Computed values

formula	symmetry	system	functional	remark	result	lab value
Rb2KTlBr4	P2/m	V_Br^0 (next to 2 K, 3 Rb and 1 Tl), 32-atom cell	r2SCAN	-	total spin moment ms of the cell 1 μ_B; maximum site-projected spin moment 0.218 μ_B	-
In6GaBi2	-	(001) film, about 8 Å thick (on the ordered crystal's own axes), with Mg for the outermost In	HSE06	-	density of states N(E) averaged over approximately EF ± 0.2 eV 0.424 states/eV per atom	-
ZrNb2VN4	Pmm2	Ti_Nb (site 1 of 2), 1 in 8	r2SCAN+SOC	-	substitutional energy -1.00 eV	-
wurtzite-derived Mg2PN3	-	B_P, 1 in 6	SCAN	-	total spin moment ms of the cell 1.991 μ_B; maximum site-projected spin moment 0.482 μ_B	-
Cs2ScCl5	P4/mmm	Mg substituting for Sc, 1 in 4	vdW-DF2	doubtful: the moment doesn't fit the electron count, so bands are partly filled on this k-mesh	total spin moment ms of the cell 0.855 μ_B; maximum site-projected spin moment 0.178 μ_B	-
Rb2Si2Se5	C2/c	(100)-oriented surface, 7.9 Å film	r2SCAN	doubtful: it includes the strain energy of another functional's geometry	surface energy 0.12 J/m^2	-
ZrRhAs	P-62m	(10-10) surface, 5.7 Å film	PBEsol	doubtful: the cells may differ in a second way, such as a distortion that only some of them made, so their differences needn't come from the stated change	electron work function 3.72 eV	-
Nb3Te	Pm-3n	-	r2SCAN	-	atomic volume 18.3 Å³ per atom	-
SnSi6Ge5	P1	-	PBEsol	doubtful: the cell and its end members may not have kept one structure	E_mix (ref. SiGe and SnSi, both P21) 13.31 meV per atom	-
TiNbGe	I4/mmm	-	r2SCAN	-	atomic volume 17.0 Å³ per atom	-
YbRh6P4	P3	S_P (9-fold site), 1 in 12	PBEsol	-	substitutional energy 1.81 eV	-
Sn3Bi6Sb2As	C2/m	-	PBEsol	-	atomic volume 30.1 Å³ per atom	-
PbF3	-	(001) film, about 9 Å thick, with Cl for the outermost F	HISS	-	ionisation energy 8.91 eV	-
YSeF	P63/mmc	(10-10)-oriented surface, 7.0 Å film	HISS+SOC	-	calculated lowest direct bandgap 3.783 eV	-
cubic Hf3N4	-	Pt_Hf, 1 in 12	HSE06	-	calculated maximum bandgap in the neighbourhood of the Fermi energy 1.452 eV; calculated gap between the highest occupied and lowest unoccupied levels 1.452 eV	undoped Hf3N4 (cubic Th3P4 type, I-43d): band gap 1.8 eV (nearly direct; spectroscopy combined with theory, soft X-ray spectroscopy)
Zr2TiRuN4	P21/m	(100)-oriented surface, 10.2 Å film	PBEsol	-	density of states N(E) averaged over approximately EF ± 0.2 eV 0.353 states/eV per atom	-
NbMo2Pt	Ama2	-	MACE-MPA-0 (machine-learned potential)	-	B0 228 GPa	-
CuPN2	I-42d	Bi substituting for P, 1 in 8	PBEsol	-	substitutional energy 5.63 eV	-
PdAuAl4	P4/mmm	(101)-oriented surface, 10.3 Å film	PBEsol	-	surface energy 1.26 J/m^2	-
HfTa3C2	P63/mmc	O_i^0, 48-atom cell, from the pure elements	PBEsol	-	formation energy -4.81 eV	-
TaRu2RhAl2	P4mm	neutral Rh vacancy (site 1 of 2), 48-atom cell, from the pure elements	PET-OMat-S (machine-learned potential)	-	formation energy 2.61 eV	-
SbAsO3	P21/c	-	HISS	-	calculated lowest direct bandgap 5.246 eV	-
CoPdAu2In	P3m1	V_In^0, 30-atom cell, from the pure elements	r2SCAN	-	formation energy 2.10 eV	-
KLi2AcBi2	P-3m1	Zn substituting for Li, 1 in 8	r2SCAN	-	substitutional energy 1.24 eV	-